When TaNb7C4 (Cm) (close dopant pair) is calculated with PBEsol (remark: doubtful: the cells may differ in a second way, such as a distortion that only some of them made, so their differences needn't come from the stated change), the pair association energy (negative favors association) is -0.068 eV.
When HfW2MoSi7As (Amm2) (close dopant pair) is calculated with PET-OMAD-S (machine-learned potential), the pair association energy (negative favors association) is -0.071 eV.
We ran HSE06 on HfNb5Mn4Ru2 (Imm2) (intermediate pair configuration) (remark: doubtful: it includes the strain energy of another functional's geometry) and found that its pair association energy (negative favors association) is -0.212 eV.
When Mg2CuPt11Ga2 (Cm) (dopants on mutually distant sites) is calculated with HSE06 (remark: doubtful: it includes the strain energy of another functional's geometry), the pair association energy (negative favors association) is -0.277 eV.
We ran PET-MAD-S 1.6 (machine-learned potential) on Pd8TaIn7 (Fd-3m) (dopants on mutually distant sites) and found that its pair association energy (negative favors association) is 0.684 eV.
When Mg5PbNb2Ir8 (Fmm2) (close dopant pair) is calculated with LDA (remark: doubtful: it includes the strain energy of another functional's geometry), the pair association energy (negative favors association) is 0.728 eV.
We ran OFR2 on Zr7TaAu2C4As2 (Cm) (close dopant pair) (remark: doubtful: it includes the strain energy of another functional's geometry) and found that its pair association energy (negative favors association) is 0.004 eV.
When ZrSn3S5BrTe2 (Cm) (close pair) is calculated with PBEsol (remark: doubtful: the reference from which the result counts may be unsound), the pair association energy (negative favors association) is 0.094 eV.